{"formula": "La-doped m-HfO2 (P21/c, 6.25% cation substitution, 1.56% of O sites vacant for charge compensation, dopants filling successive cation planes normal to the polar-phase c axis)", "case": "stress-free, Hf30La2O63 cell", "xc": "HSE06", "remark": "not checked against measurements", "smallest of the three pseudocubic lattice parameters [Å]": 5.173, "intermediate pseudocubic lattice constant [Å]": 5.206, "length of the longest pseudocubic cell edge [Å]": 5.335}
{"formula": "polar orthorhombic (Pca21) Hf0.5Zr0.5O2 with Sr on 6.25% of the cation sites and compensating vacancies on 3.12% of the O sites", "case": "clamped to the polar phase's (001) plane at +2% biaxial strain, in its own lowest orientation, one quasi-random Hf15Zr15Sr2O62 cell", "xc": "PBEsol", "remark": "not checked against measurements", "smallest of the three pseudocubic lattice parameters [Å]": 4.991, "intermediate pseudocubic lattice constant [Å]": 5.141, "length of the longest pseudocubic cell edge [Å]": 5.371}
{"formula": "antipolar o-Hf0.5Zr0.5O2 (Pbca) with 9.38% of cation sites occupied by Y and 9.38% by V", "case": "stress-free, one quasi-random Hf13Zr13Y3V3O64 cell", "xc": "PBEsol", "remark": "not checked against measurements", "smallest of the three pseudocubic lattice parameters [Å]": 4.997, "intermediate pseudocubic lattice constant [Å]": 5.061, "length of the longest pseudocubic cell edge [Å]": 5.224}
{"formula": "orthorhombic antipolar ZrO2 (space group No. 61, Pbca) containing terbium on 18.8% of its cation sites and charge-balancing oxygen vacancies on 4.69% of its O sites", "case": "stress-free, one quasi-random Zr26Tb6O61 cell", "xc": "r2SCAN+rVV10", "remark": "not checked against measurements; the antipolar phase is strongly distorted; a more distorted form of the stress-free antipolar phase is lower", "smallest of the three pseudocubic lattice parameters [Å]": 5.106, "intermediate pseudocubic lattice constant [Å]": 5.166, "length of the longest pseudocubic cell edge [Å]": 5.265}
{"formula": "antipolar orthorhombic (Pbca) ZrO2 with Er on 6.25% of the cation sites and compensating vacancies on 1.56% of the O sites", "case": "clamped to the polar phase's (111) plane at +2% biaxial strain, in its own lowest orientation, one quasi-random Zr30Er2O63 cell", "xc": "r2SCAN+rVV10", "remark": "not checked against measurements", "smallest of the three pseudocubic lattice parameters [Å]": 5.098, "intermediate pseudocubic lattice constant [Å]": 5.151, "length of the longest pseudocubic cell edge [Å]": 5.306}
{"formula": "antipolar orthorhombic (Pbca) ZrO2 with Gd on 12.5% of the cation sites and compensating vacancies on 3.12% of the O sites", "case": "clamped to the polar phase's (111) plane at 0% biaxial strain, in its own lowest orientation, one quasi-random Zr28Gd4O62 cell", "xc": "r2SCAN", "remark": "not checked against measurements", "smallest of the three pseudocubic lattice parameters [Å]": 5.108, "intermediate pseudocubic lattice constant [Å]": 5.177, "length of the longest pseudocubic cell edge [Å]": 5.279}